Calculated properties

With TM, we obtain for trigonal VTa2Hf3N6 in No. 156 (remark: doubtful: it includes the strain energy of another functional's geometry) a formation energy of -1.45 eV/atom.
With SevenNet-0 (machine-learned potential), we obtain for rhombohedral AgBaCl6 in No. 166 a formation energy of -1.06 eV/atom.